Computed values

Crystal & Symmetry & Case & Method & Theoretical band gap [eV] & experimental value \\
\hline
TiMo2S2Se4 & P3m1 & - & rMS-RPBEl & 0.00 & - \\
C10H10Cl2CdN6O2 & P-1 & (001)-plane biaxial strain: +2.4%, cell clamped out of plane & TASK & 3.18 & - \\
RbReO4 & I4_1/a & +3% equibiaxial strain in (100) & DFT-r2SCAN & 4.74 & - \\
Ga4P3As & R3m & - & DFT (LDA) & 1.20 & GaP0.75As0.25 (alloy, F-43m): band gap = 2.12 eV (300 K, indirect, single-crystal epitaxial film, optical measurement) \\
NbSnPtTe6 & R3 & (0001)-plane biaxial strain: +2%, cell clamped out of plane & rVV10 & 0.00 & - \\
In7P5As2 & I-4m2 & (100)-plane biaxial strain: +4.5%, cell clamped out of plane & SCAN+rVV10 & 0.00 & - \\
Ru2CoPt4Cu & P4/mmm & (001)-plane biaxial strain: -1.5%, cell clamped out of plane & DFT-HSE06 & 0.00 & - \\
SrGeF & R-3m & - & DSH & 1.21 & - \\